## α-cristobalite SiO2(101) with 4.9 single silanols per nm², C atom (in C12H15HfS; bonded to H, 2 C and Hf; one of 8 alike) of the adsorbed product of the step O-Hf(MeCp)2(OMe)* + H2S → O-Hf(MeCp)2(SH)* + MeOH (earlier: Hf(MeCp)2Me(OMe) binds at O-H and loses Me as CH4), coverage 0.61 per nm²
PBEsol ΔSCF on r2SCAN+rVV10 geometries results
remark: not checked against measurements; the product may have lower forms
core-level C 1s binding-energy shift (relative to C bonded to H, 2 C and Hf in gaseous Hf(MeCp)2Me(OMe), a mean over 4 such atoms): 0.38 eV